{"compound": "monoclinic Ti6In2O", "space_group": "C2/m", "method": "r2SCAN, harmonic", "upper limit of the r2SCAN phonon spectrum [1/cm]": 479, "ω_min at cell-doubling q-points (r2SCAN, negative if imaginary) [1/cm]": 78, "first phonon band gap edge ratio from r2SCAN (upper/lower, 1 when there is no gap)": 1.07, "harmonic vibrational heat capacity per unit volume at 298 K calculated with r2SCAN [MJ/(m³·K)]": 2.291}
{"compound": "tetragonal BaPd2SnAs", "space_group": "I4/mmm", "method": "r2SCAN meta-GGA", "phonon-limited resistivity at 300 K along the most conductive direction (r2SCAN) [uOhm cm]": 19.17}
{"compound": "tetragonal Mg5Ag3", "space_group": "I4/mcm", "method": "r2SCAN meta-GGA", "density ρ [g/cm³]": 4.80, "formation energy with respect to competing phases [meV atom⁻¹]": 18, "E_coh per atom [eV atom⁻¹]": 2.30, "DOS at E_F [per eV per atom]": 0.17}
{"compound": "tetragonal EuIr2Si2", "space_group": "I4/mmm", "system": "(001) surface", "method": "r2SCAN meta-GGA", "workfunction [eV]": 2.39}